Calculated properties

## rock-salt HfN (Fm-3m)
r2SCAN meta-GGA results
remark: without LO-TO splitting
ω_max(Γ): 500 cm^-1